When antisite In on the As sublattice in CuAu-type In₀.₅Ga₀.₅As (total magnetic moment 1 μB for q = +1 and 0 μB for q = 0) is calculated with HISS (remark: from an extrapolated curve; such barriers missed their lab check, and real ones can be far lower), the classical barrier to hole trapping by the defect in charge state 0, from configuration-coordinate curves is 0.01 eV.
We ran r2SCAN meta-GGA on Ge replacing Zr in m-zirconium oxide (total magnetic moment 1 μB for q = -1 and 0 μB for q = -2) (remark: one charge is never the lowest (negative U); the host also self-traps holes; such barriers missed their lab check, and real ones can be far lower) and found that its classical barrier to hole trapping by the defect in charge state -2, from configuration-coordinate curves is 0.91 eV and its Marcus barrier for hole capture in charge state -2 is 0.81 eV.